Simulation summary

r2SCAN predicts that the (1-10) surface of Ni16GeP5 (P-1) (no spin) has a surface energy γ of 1.89 J/m².

r2SCAN predicts that the CdSnP$_2$ chalcopyrite (001) surface has a surface energy γ of 0.72 J/m².

r2SCAN predicts that the CuAl$_7$ (100) surface (Fm$\bar{3}$m) has a surface energy γ of 1.10 J/m².

r2SCAN predicts that the (111) surface of Si2BP (I-42d) (remark: may be polar) has a surface energy γ of 1.86 J/m².

r²SCAN+U+rVV10 predicts that the CrP$_2$O$_7$ (011) surface (P2$_1$) (remark: may be polar) has a surface energy γ of 0.84 J/m².

r2SCAN predicts that the Ti$_2$Co$_7$ (100) surface (Fmmm) has a surface energy γ of 2.27 J/m².

r2SCAN gives the (103) surface of UCrC2 (Pnma) a surface energy γ of 1.99 J/m².

r2SCAN predicts that the MnBe$_{15}$Sn$_{16}$P$_{32}$ (101) surface (P$\bar{4}$) has a surface energy γ of 1.01 J/m².

r2SCAN gives the (10-11) surface of CdAl10O16 (R3m) a surface energy γ of 1.54 J/m².

r2SCAN predicts that the Pd$_4$Te (101) surface (Fdd2) has a surface energy γ of 1.03 J/m².

r2SCAN gives the Ba$_5$Rh$_{14}$B$_{10}$ (111) surface (Fmmm) a surface energy γ of 1.26 J/m².

r²SCAN+rVV10 predicts that Ag2HgSnSeS3 (110) (Cm) has a surface energy γ of 0.43 J/m².